Simulation summary

With PBEsol, we obtain for the perovskite compound KTaO3 (film orientation (001), biaxial strain +1%, space group Amm2 (No. 38), pseudocubic frame with a ≤ b) (remark: not checked against measurements) a mean polar displacement of Ta along a of 0.063 Å, a mean polar displacement of Ta along b of 0.063 Å and a mean polar displacement of Ta along c of 0.000 Å. Calculations on the perovskite compound NaTaO3 ((001) film at -3% biaxial strain, space group Pna21, pseudocubic axes a ≤ b) with PBEsol (remark: not checked against measurements) yield a mean polar displacement of Ta along a of 0.000 Å, a mean polar displacement of Ta along b of 0.000 Å and a mean polar displacement of Ta along c of 0.083 Å.